Formula; Symmetry; Case; Functional; Work function Φ [eV]; experiment
Pd4S; P-421c; (100) surface; DFT (r2SCAN); 5.1; -
Ba2ZrTaO6; Fm-3m; (111) surface; DFT (r2SCAN); 3.2; -
orthorhombic LaNi₄Si(1 3 1) surface; Cmmm; spin polarization neglected; DFT (r2SCAN); 3.7; -
trigonal Zr₂N₂Te(011̄1) surface; P3̄m1; -; DFT (r2SCAN); 4.5; -
trigonal ScTe₂(0001) surface; P3̄m1; -; vdW-DF-cx; 5.7; -
hexagonal Ba₃NTe(101̄0) surface; P6₃/mmc; -; DFT (r2SCAN); 2.3; -
Hf2W3Al; R-3m; (21-31) surface; DFT (r2SCAN); 3.6; -
orthorhombic LuNiIn₂(1 3 0) surface; Cmcm; spin polarization neglected; DFT (r2SCAN); 3.9; -
orthorhombic LaNi₄Ru(1 1 0) surface; Cmmm; -; DFT (r2SCAN); 2.7; -
trigonal La₆Rh₅(112̄1) surface; P3̄1m; -; DFT (r2SCAN); 2.8; -
Hf2MnIr; Amm2; (110) surface; DFT (r2SCAN); 4.2; -
orthorhombic V₅B₆(0 8 1) surface; Cmmm; -; DFT (r2SCAN); 4.7; -
Zr2NbSi2; P4/mbm; (310) surface; DFT (r2SCAN); 4.0; -
orthorhombic Sr₃NiCu₂(0 4 1) surface; Cmcm; spin polarization neglected; DFT (PBEsol); 2.5; -
Ca2NiSi3; C2221; (001) surface, no spin; DFT (r2SCAN); 3.6; -
Nb2SiC; P63/mmc; (10-12) surface; DFT (r2SCAN); 3.6; -
tetragonal Ta₄PtZn₂(1 0 7) surface; I4/mmm; -; DFT (r2SCAN); 4.5; -
tetragonal Y₂FeIr₅B₂(1 0 1) surface; P4/mbm; -; DFT (r2SCAN); 3.5; -
tetragonal Cu₂NiAl(1 1 1) surface; I4/mmm; spin polarization neglected; DFT (PBEsol); 4.7; -
hexagonal La₃Mg₃Ni₂Zn(101̄0) surface; P6̄2m; spin polarization neglected; DFT (PBEsol); 2.7; -
trigonal Pt₃Ga₂Si₄(0001) surface; P3̄m1; -; DFT (r2SCAN); 4.6; -
V2W; Cmme; (113) surface; DFT (r2SCAN); 4.8; -
monoclinic IrGe₂(1 1 0) surface; P2/m; -; DFT (r2SCAN); 4.7; -
rhombohedral Mg₂Zr₅Ta₂N₁₀(0001) surface; R3̄m; -; DFT (r2SCAN); 5.1; -
monoclinic BaLa₅Sb₆(1 0 1̄) surface; C2/m; -; DFT (r2SCAN); 4.3; -
δ′-niobium nitride(101̄1) surface; P6₃/mmc; -; DFT (r2SCAN); 3.7; NbN (phase not stated): work function = 3.92 eV
orthorhombic Ru₄Si₃(0 1 0) surface; Pnma; -; DFT (r2SCAN); 4.8; -
orthorhombic SrCaNi(0 1 0) surface; Cmcm; spin polarization neglected; r²SCAN+rVV10; 2.7; -
orthorhombic BaMg₂Pd(1 3 0) surface; Cmcm; -; DFT (r2SCAN); 2.9; -
tetragonal dicobalt boride(0 0 1) surface; I4/mcm; -; DFT (r2SCAN); 5.2; -
orthorhombic AcNiRu(1 0 1) surface; Imma; -; DFT (r2SCAN); 2.4; -
orthorhombic Ta₃B₄(0 1 5) surface; Immm; -; DFT (r2SCAN); 4.6; -